Computed values

scalar-relativistic MP2 gives an isolated neutral Ga–Tl atom pair (most stable electronic state found, E = 0 for the dissociated atoms) (remark: not checked against measurements) a two-body interaction energy at 0.8 Å separation of 539.7 eV, a two-body interaction energy at 0.9 Å separation of 336.1 eV and a two-body interaction energy at 1 Å separation of 212.0 eV.
scalar-relativistic r2SCAN predicts that an isolated neutral Se–Kr atom pair (most stable electronic state found, E = 0 for the dissociated atoms) (remark: not checked against measurements) has a two-body interaction energy at 1.3 Å separation of 47.45 eV, a two-body interaction energy at 1.4 Å separation of 31.61 eV, a two-body interaction energy at 1.5 Å separation of 20.98 eV, a two-body interaction energy at 1.6 Å separation of 13.88 eV, a two-body interaction energy at 1.8 Å separation of 6.093 eV and a two-body interaction energy at 2 Å separation of 2.806 eV.
scalar-relativistic CCSD(T) predicts that an isolated pair of neutral Ti and Cd atoms (lowest electronic state found, relative to the separate atoms) (remark: not checked against measurements) has a two-body interaction energy at 0.7 Å separation of 575.7 eV, a two-body interaction energy at 0.8 Å separation of 343.0 eV, a two-body interaction energy at 0.9 Å separation of 214.9 eV, a two-body interaction energy at 1 Å separation of 139.6 eV, a two-body interaction energy at 1.1 Å separation of 92.76 eV and a two-body interaction energy at 1.2 Å separation of 62.52 eV.
scalar-relativistic Hartree-Fock predicts that an isolated neutral B–Pb atom pair (most stable electronic state found, E = 0 for the dissociated atoms) (remark: not checked against measurements; lacks spin-orbit coupling, which matters here) has a two-body interaction energy at 0.8 Å separation of 144.9 eV, a two-body interaction energy at 0.9 Å separation of 91.30 eV, a two-body interaction energy at 1 Å separation of 59.22 eV, a two-body interaction energy at 1.1 Å separation of 39.17 eV, a two-body interaction energy at 1.2 Å separation of 26.17 eV and a two-body interaction energy at 1.3 Å separation of 17.48 eV.
scalar-relativistic LDA predicts that an isolated neutral Be–As atom pair (most stable electronic state found, E = 0 for the dissociated atoms) (remark: not checked against measurements) has a two-body interaction energy at 1.4 Å separation of 3.803 eV, a two-body interaction energy at 1.5 Å separation of 1.383 eV, a two-body interaction energy at 1.6 Å separation of -0.191 eV, a two-body interaction energy at 1.8 Å separation of -1.698 eV and a two-body interaction energy at 2 Å separation of -1.983 eV.
scalar-relativistic ωB97M-V predicts that an isolated pair of neutral Ir and Hg atoms (lowest electronic state found, relative to the separate atoms) (remark: not checked against measurements; lacks spin-orbit coupling, which matters here) has a two-body interaction energy at 2 Å separation of 3.826 eV, a two-body interaction energy at 2.2 Å separation of 1.043 eV, a two-body interaction energy at 2.4 Å separation of -0.089 eV and a two-body interaction energy at 2.6 Å separation of -0.455 eV.
scalar-relativistic ωB97M-V gives an isolated pair of neutral Tc and Hf atoms (lowest electronic state found, relative to the separate atoms) (remark: not checked against measurements) a two-body interaction energy at 0.8 Å separation of 599.8 eV, a two-body interaction energy at 0.9 Å separation of 351.6 eV and a two-body interaction energy at 1 Å separation of 207.6 eV.
scalar-relativistic Hartree-Fock gives an isolated neutral He–Na atom pair (most stable electronic state found, E = 0 for the dissociated atoms) (remark: not checked against measurements) a two-body interaction energy at 0.25 Å separation of 360.0 eV, a two-body interaction energy at 0.3 Å separation of 243.2 eV, a two-body interaction energy at 0.35 Å separation of 173.5 eV, a two-body interaction energy at 0.4 Å separation of 130.1 eV, a two-body interaction energy at 0.45 Å separation of 102.1 eV and a two-body interaction energy at 0.5 Å separation of 83.08 eV.